DFT results

Task: estimate the DFT (r2SCAN) result for Na<sub>4</sub>CaC<sub>3</sub>N<sub>6</sub> in Im-3m, #229.
Answer: total (electronic + ionic) dielectric constant 8.3

Q: What does DFT (r2SCAN) give for GaLaN<sub>2</sub> in I-42d, #122?
A: The total (electronic + ionic) dielectric constant is 28.3.

Q: What does DFT (r2SCAN) give for La<sub>8</sub>Ge<sub>10</sub>Si<sub>8</sub>O<sub>13</sub> in P-3m1, #164?
A: The total (electronic + ionic) dielectric constant is 17.3.

Q: What does r²SCAN+rVV10 give for AlCuGeSiN<sub>4</sub> in Pc, #7?
A: The total (electronic + ionic) dielectric constant is 9.4.